First-principles data

Within r2SCAN+U, CoIn$_{2}$NpO$_{8}$ [C2/m] is found to have a mean atomic volume of 12.7 Å³/atom.
BrF$_{6}$K$_{3}$Se [P4/mbm] was studied in DFT (r2SCAN), where its mean atomic volume equals 19.4 Å³/atom.
CCo$_{2}$Ge$_{2}$Sc$_{2}$ [C2/m] was studied in DFT (r2SCAN), where its mean atomic volume equals 14.2 Å³/atom.
Within DFT (r2SCAN), As$_{3}$BaRh$_{5}$ [Cmcm] is found to have a mean atomic volume of 17.8 Å³/atom.
Within DFT (r2SCAN), N$_{3}$TiZr$_{2}$ [Immm] is found to have a mean atomic volume of 11.3 Å³/atom.
Within r2SCAN+rVV10, ordered Sr$_{0.5}$Ca$_{0.5}$Se$_{0.5}$S$_{0.5}$ [R3m] is found to have a mean atomic volume of 26.5 Å³/atom.
Within DFT (r2SCAN), Ag$_{7}$Sr$_{2}$ [Cmcm] is found to have a mean atomic volume of 21.9 Å³/atom.
Within r2SCAN+rVV10, AgBaErSe$_{3}$ [Cmcm] is found to have a mean atomic volume of 26.3 Å³/atom.